Computed values

We ran HSE06-D3(BJ)//r2SCAN+rVV10 on the reaction Ru(EtCp)* + H2 → RuH* + EtCpH on methylated amorphous SiO2 (a model of SiOCH), with 2.8 Si-CH3 and 1.4 OH per nm², carrying the product of O-H* + Ru(EtCp)(dmpd) → O-Ru(EtCp)* + Hdmpd (1.45 nm² cell) (remark: not checked against measurements; from a constrained structure, not a true saddle; one patch of a glass that a learned potential made; the precursor's own reaction is doubtful; the slab may have a lower form) and found that its activation barrier from the adsorbed state is 0.89 eV and its ETS relative to the separated reactants is 0.36 eV.
When the reaction AlMe3 → C3H8Al* + H* (by C-H scission; AlMe3 = trimethylaluminium) on bare (110) face of tungsten (1.13 nm² supercell) is calculated with r2SCAN+rVV10 (remark: this method missed its lab check on barriers; a lower path may exist), the activation barrier from the adsorbed state is 0.44 eV and the ETS relative to the separated reactants is -1.82 eV.
We ran ωB97M-V//r2SCAN+rVV10 on the etch step (*Ge)2(*SiF)GeF + HF(g) → (*Ge)2GeF2 + *SiHF (HF breaking the Ge-Si dimer bond) on Si₀.₅Ge₀.₅(100)-(2×1), with one F on each dimer atom (1.22 nm² surface cell) (remark: r2SCAN+rVV10 missed its lab check on barriers; one random arrangement of the alloy) and found that its activation energy from the adsorbed state is 1.73 eV, its transition state energy with respect to the separated reactants is 1.29 eV and its reverse barrier is 2.22 eV.
When the reaction AsH3(g) → AsH2* + H* (dissociative adsorption; AsH2 goes to the Ga atom and H to the P atom) at two bonded surface atoms (bare Ga and bare P) on clean (110) surface of In₀.₅Ga₀.₅P (1.36 nm² surface cell) is calculated with RPBE//r2SCAN+rVV10 (remark: r2SCAN+rVV10 missed its lab check on barriers; one random arrangement of the alloy), the activation energy from the adsorbed state is 0.98 eV, the ETS relative to separated reactants is 0.93 eV and the reverse barrier is 1.29 eV.
We ran r2SCAN+rVV10 on the reaction NH2* + H2S → SH* + NH3 (surface group's replacement) on β-Si3N4(10-10) with 4.5 NH2 and 4.5 NH per nm² (1.32 nm² cell) (remark: not checked against measurements) and found that its activation energy from an intermediate is 0.98 eV, its ETS relative to separated reactants is 0.47 eV, its reverse activation barrier measured from the adsorbed final state is 0.67 eV and its max(Ej − Ei) over all states i and later states j of the reaction path, including the desorbed state is 0.98 eV.
When the reaction RuO3(OH)* + H2 → (RuO3(OH)·H2)* (with its H-H bond parted) on hydroxylated monoclinic ZrO2(-111), with 4.5 bridging OH per nm², carrying the product of O-H* + RuO4 → O-RuO3(OH)* (1.33 nm² cell) is calculated with HSE06-D3(BJ)//r2SCAN+rVV10 (remark: not checked against measurements), the activation barrier from the adsorbed state is 0.12 eV, the ETS relative to the separated reactants is 0.01 eV and the reaction energy from the separated reactants to the adsorbed products is -4.13 eV.
We ran r2SCAN+rVV10 on the reaction SiMe3(NMe2) → SiMe3* + NMe2* (SiMe3(NMe2) = (dimethylamino)trimethylsilane) on bare (100) face of copper (1.01 nm² supercell) (remark: this method missed its lab check on barriers; a lower path may exist) and found that its activation barrier from the adsorbed state is 1.70 eV and its ETS relative to the separated reactants is 0.62 eV.
We ran RPBE//r2SCAN+rVV10 on the etch step (*Si)GeI3 + HF(g) → *SiH + GeI3F(g) (HF breaking the last Ge-Si back bond) on Si(111), with one H on each top Si atom (1.15 nm² cell) (remark: r2SCAN+rVV10 missed its lab check on barriers) and found that its activation energy from the adsorbed state is 2.18 eV, its transition state energy with respect to the separated reactants is 2.13 eV and its reverse reaction barrier with the products still adsorbed is 2.46 eV.
When the reaction Si-Si + NH3 → Si-NH2 + H-Si of one molecule with one Si-Si bond in Si₄₀C₄₄H₆₀ model of a-SiC:H at 42 at% H (reaction at the bond whose TS lies lowest of those examined) is calculated with r2SCAN on r2SCAN+rVV10 geometries (remark: barely checked against measurements; the glass is a bond-switching model; probably about 0.2 eV too low, to judge by coupled cluster on molecules), the E_act with respect to the molecule's most favorable state next to the bond is 1.47 eV.
We ran rev-vdW-DF2//r2SCAN+rVV10 on the reaction C3H8(g) → CH(CH3)2* + H* (dissociative adsorption; CH(CH3)2 goes to the Si atom and H to the C atom) at an atom of a step's edge and the lower terrace's nearest (bare Si and bare C) on otherwise H-covered 4H-SiC(000-1) with bilayer steps (2.62 nm² cell) (remark: r2SCAN+rVV10 missed its lab check on barriers) and found that its activation energy from the adsorbed state is 0.54 eV, its ETS relative to separated reactants is 0.21 eV, its reverse barrier is 2.75 eV and its overall energy barrier (largest rise from any state to a later one) is 0.54 eV.
We ran optB88-vdW//r2SCAN+rVV10 on the reaction SiMe3(OMe) → SiMe3* + OMe* (with further changes of bonds; SiMe3(OMe) = methoxytrimethylsilane) on a-HfO₂ with an OH site density of 6.7 sites/nm² (1.19 nm² supercell) (remark: r2SCAN+rVV10 missed its lab check on barriers; a lower path may exist; one patch of a glass that a learned potential made) and found that its activation barrier from the adsorbed state is 1.38 eV and its ETS relative to the separated reactants is 0.05 eV.
We ran HSE06-D3(BJ)//r2SCAN+rVV10 on the reaction Ru(dmpd)2 → C14H21Ru* + H* (by C-H scission; Ru(dmpd)2 = bis(2,4-dimethylpentadienyl)ruthenium) on amorphous MoO3 with 4.1 OH per nm² (a model of molybdenum's native oxide) (1.46 nm² cell) (remark: r2SCAN+rVV10 missed its lab check on barriers; a structure isn't fully relaxed; from a constrained structure, not a true saddle; includes a surface proton's move; its electronic state is in doubt; one patch of a glass that a learned potential made) and found that its activation barrier from the adsorbed state is 1.70 eV.